DFT results

At the PBEsol level, a (001)-oriented B1 SrS surface (9.0 Å slab) shows an electron affinity χ of 2.11 eV.
According to HISS, a (010)-oriented SrWGaO5 surface in C2/c (9.1 Å slab) has an electron affinity χ of 3.29 eV.
According to PBEsol, a (11-20)-oriented ordered Sc0.5In0.5N surface in P3m1 (5.3 Å slab) has an electron affinity χ of 3.67 eV.
According to TASK, a (001)-oriented TlCl surface in Fm-3m (12.7 Å slab) has an electron affinity χ of 0.88 eV.
At the r2SCAN level, a (10-11)-oriented delta-phase Y4Zr3O12 surface (9.6 Å slab) shows an electron affinity χ of 1.39 eV.
According to PBEsol, the (001) surface of Li2Cu2TiS4 in I-42m (22.5 Å film) has an electron affinity χ of 2.15 eV.
According to HSE06, a (11-20)-oriented In2AlNAs2 surface in P3m1 (7.9 Å slab) has an electron affinity χ of 4.30 eV.
According to SCAN+rVV10, the (110) surface of PdSeI2 in P-1 (10.7 Å film) has an electron affinity χ of 5.16 eV.